With HSE06, we obtain for HfFeAs (#189) (on the lattice of NbFeAs) (remark: doubtful: it relaxed to a cell whose proportions differ from the given one's by over 8%) a density of states within about 0.2 eV of the Fermi energy of 0.472 states/eV per atom. Calculations on CrMnSe4 (#12) with PBEsol yield a density of states within about 0.2 eV of the Fermi energy of 0.360 states/eV per atom, a spin polarization near the Fermi level of 59.41 % and a maximum local spin moment of 3.321 μB. With vdW-DF-cx, we obtain for V5C3P2 (#166) (on the lattice of Ti5C3P2) a density of states within about 0.2 eV of the Fermi energy of 0.737 states/eV per atom. With r2SCAN, we obtain for tetragonal CrB (#141) (at 5 GPa) a density of states within about 0.2 eV of the Fermi energy of 0.484 states/eV per atom. Calculations on CaCo5 (#191) (+2.4% shear strain between [11-20] and [1-100]) with r2SCAN (remark: doubtful: the cells may be in different spin or electronic states, so their differences needn't come from the stated change) yield a density of states within about 0.2 eV of the Fermi energy of 0.948 states/eV per atom, a spin polarization near the Fermi level of -78.63 % and a maximum local spin moment of 1.829 μB. Calculations on Sc2HfIn (#123) with WC yield a density of states within about 0.2 eV of the Fermi energy of 0.969 states/eV per atom, a Fermi-surface average of v_F of 3.138 10⁵ m/s, a G_VRH of 44.61 GPa, a VRH Young's modulus of 113.0 GPa, an elastic constant C11 of 142.5 GPa and an elastic constant C12 of 28.88 GPa. Calculations on Zr5WZn2 (I4/mmm) (-3% biaxial strain in the (110) plane) with rMS-RPBEl yield a density of states within about 0.2 eV of the Fermi energy of 1.108 states/eV per atom. With LDA, we obtain for Zr3Ir2PdAl3 (P-62m) a density of states within about 0.2 eV of the Fermi energy of 0.428 states/eV per atom. Calculations on KPdF6 (#166) (-2.4% uniaxial strain along [1-100]) with PBEsol yield a density of states within about 0.2 eV of the Fermi energy of 1.130 states/eV per atom, an E(ε) − E(0) of 1.188 meV per atom and a uniaxial tensile stress (negative in compression) of -0.893 GPa. Calculations on ScGaGe (#63) with HSE06 yield a density of states within about 0.2 eV of the Fermi energy of 0.303 states/eV per atom. With r2SCAN+rVV10, we obtain for PdNi3Au3In3 (P3m1) (-0.8% biaxial strain in the (0001) plane) a density of states within about 0.2 eV of the Fermi energy of 0.489 states/eV per atom. Calculations on CoPtNi (#156) (+3% biaxial strain in the (11-20) plane, other dimensions held) with PBEsol yield a density of states within about 0.2 eV of the Fermi energy of 1.265 states/eV per atom, a Fermi-surface average of v_F of 3.072 10⁵ m/s, a spin polarization near the Fermi level of -71.41 %, a maximum local spin moment of 1.875 μB and an avg. in-plane stress (+ = tension) of 14.41 GPa.